First-principles data

compound & symmetry & case & functional & remark & result \\
\hline
the gas-phase reaction Cu(hfac)(vtms) → Cu(hfac) + vtms & - & hfac: hexafluoroacetylacetonate, vtms: vinyltrimethylsilane, SiC5H12 & ωB97M-V//PBE0-D3(BJ) & not checked against measurements & reaction enthalpy at 298 K 167.4 kJ/mol \\
a-ZrO2 on a-Al2O3 & - & Al atom (bonded to 5 O at 1.83 to 1.95 Å; 1.6 Å from the defect's centre; 0.1 Å into the amorphous ZrO2 from the interface) at an O vacancy (charge +2; 1.7 Å into the amorphous ZrO2 from the interface) in a stack & DFT-HSE06 & one small model of the interface; includes a wider rearrangement of the stack & intrinsic-atomic-orbital (IAO) charge of Al (ground state) 1.26 e \\
elemental silicon & - & Pt_Si–C_i center, charge -1, spin 1/2, about Cs symmetry, nucleus: Pt with 5 Si at 2.35 to 2.51 Å, part of the defect, 3.47 Å from the atom with the most spin & DFT-HSE06 & transition-metal guests' couplings missed their lab check & isotropic ¹⁹⁵Pt hyperfine coupling a -18.4 MHz; axial ¹⁹⁵Pt hyperfine coupling b (A∥ = a + 2b) 9.38 MHz \\
nitrided SiO2 layer on (001)-oriented Si & - & Si atom (bonded to 1 N at 1.63 Å and 3 O at 1.64 to 1.67 Å; 1.6 Å from the defect's centre; 2.2 Å into the amorphous SiO2 from the interface) at an N dangling bond (backed by two Si) (charge -1; 1.8 Å into the amorphous SiO2 from the interface) in a stack & HSE06 ΔSCF & atoms' shifts narrowly missed their lab check; one small model of the interface; the frozen core made Si's shifts 12% too large in test molecules; includes this model's interface dipole & core-level Si 2p binding-energy shift (relative to the mean line inside the Si without the defect) 1.70 eV \\
reaction hfac* → CF2C(O)CHC(CF3)O* + F* on Al-terminated θ-CuAl2(001) & - & hfac: hexafluoroacetylacetonate & harmonic transition-state theory on optB88-vdW//rev-vdW-DF2 & the same calculation in rev-vdW-DF2 missed its lab check on barriers & log10 of the backward rate constant in s⁻¹ (300 °C, per site at unit coverages) -7.4 \\
unsupported 8-cation-layer ZrO2 (100) slab cleaved from the tetragonal P42/nmc phase & - & indexed on a 3.6 × 3.6 × 5.2 Å cell, with 1 H2O taken up on each face per 37 Å² cell & PBEsol on r2SCAN+rVV10 geometries & not checked against measurements; it may have no barrier to the lower form; only metastable & energy relative to the bulk monoclinic (P21/c) phase and free H2O at 0 K 277.6 meV per cation \\
amorphous InZnO_x (In/Zn = 1/1) & - & O atom (bonded to 3 In and 1 Zn; 2.95 Å from the defect) at an O vacancy holding two H (charge +2; as one H on metal and a hydroxyl; the missing O was bonded to 4 In; nearest metals In at 2.0 Å, In at 2.1 Å, In at 2.4 Å, In at 2.6 Å and In at 3.5 Å) & LAK on r2SCAN geometries & such values missed their lab check; a learned potential made the glass & quadrupole coupling C_Q of ¹⁷O 1.05 MHz \\
isolated neutral Al–Ir atom pair & - & lowest electronic state found, the interaction energy over the bare nuclei's repulsion & scalar-relativistic r2SCAN & not checked against measurements; lacks spin-orbit coupling, which matters here & screening function (1.5 Å apart) 0.000910; screening function (1.6 Å apart) 0.000442; screening function (1.8 Å apart) -0.000169; screening function (2 Å apart) -0.000460 \\
Cl⁻/GeCl2(thf) DEA channel (gas phase, GeCl(thf) as the neutral fragment) & - & thf: tetrahydrofuran & PBE0-D3(BJ)//ωB97X-D3(BJ) & not checked against measurements & thermochemical threshold energy at 0 K 0.60 eV \\
reaction tmm* → CH2C(CH)CH2* + H* on Ru(0001) & - & tmm: trimethylenemethane & harmonic transition-state theory on RPBE//rev-vdW-DF2 & - & log10 of the forward rate constant in s⁻¹ (200 °C) 5.2; log10 of the forward rate constant in s⁻¹ (300 °C) 6.6; log10 of the forward rate constant in s⁻¹ (400 °C) 7.6; log10 of the backward rate constant in s⁻¹ (300 °C, per site at unit coverages) 8.0 \\
a-TiO2 with an OH site density of 4.1 sites/nm² & - & reaction O-H* + Hf(OtBu)4 → O-Hf(OtBu)3* + tBuOH (Hf(OtBu)4 = tetrakis(tert-butoxo)hafnium), 1.46 nm² cell, gas at 10 Pa & transition-state theory on ωB97M-V//r2SCAN+rVV10 & r2SCAN+rVV10 missed its lab check on sticking probabilities; an upper limit; crowded by its periodic images; no saddle was found; one patch of a glass that a learned potential made; the path is probably at a poor site & log10 of the net rate per site in s⁻¹, ignoring competing reactions (150 °C) 3.9; log10 of the net rate per site in s⁻¹, ignoring competing reactions (250 °C) 4.0; log10 of the net rate per site in s⁻¹, ignoring competing reactions (350 °C) 4.0; log10 of the net rate per site in s⁻¹, ignoring competing reactions (450 °C) 4.0 \\
polar o-ZrO2 with 6.25% of the cations replaced by Bi and 1.56% of the O sites left vacant as compensation & - & stress-free, one quasi-random Zr30Bi2O63 cell & r2SCAN+rVV10 & - & mean Bader charge of Bi 1.99 e; mean Bader charge of Zr 2.69 e; mean Bader charge of O -1.34 e \\
fluorinated bixbyite Y2O3(111), with 3.1 F per nm² & - & reaction YCl* + 2 F* → Y vacancy + YF2Cl(g) at a top Y atom (originally bonded to 3 O and 3 F), 1.94 nm² cell & RPBE//r2SCAN+rVV10 & not checked against measurements & desorption energy of the etch product 5.97 eV \\
a-Al2O3 on a-InGaZnO4 & - & O atom (bonded to 1 H at 0.98 Å, 1 Al at 1.94 Å and 1 Ga at 1.94 Å; bonded to the added H; 0.9 Å into the amorphous InGaZnO4 from the interface) at a Ga vacancy with added 2 H (charge -1; 2.0 Å into the amorphous InGaZnO4 from the interface) in a stack & DFT-HSE06 & one small model of the interface; includes a wider rearrangement of the stack; a lower structure may be missing & intrinsic-atomic-orbital (IAO) charge of O (ground state) -0.78 e \\
gaseous Co(SiCl3) & - & name: (trichlorosilyl)cobalt & ωB97M-V//ωB97X-D3(BJ) & - & ground-state spin multiplicity 3 \\
IGZO & R3m, No. 160 & S_O center, ordered model, (1 Ga + 3 Zn)-coordinated O site, neutral, 1e20 defects/cm³, averaged over directions & PBEsol (partly with r2SCAN force constants) + T-matrix and Boltzmann transport & the same calculation in r2SCAN missed its lab check; the real, disordered material conducts heat much less well & lattice thermal conductivity at 200 K 33.7 W/(m K); lattice thermal conductivity at 400 K 14.6 W/(m K); lattice thermal conductivity at 600 K 9.32 W/(m K) \\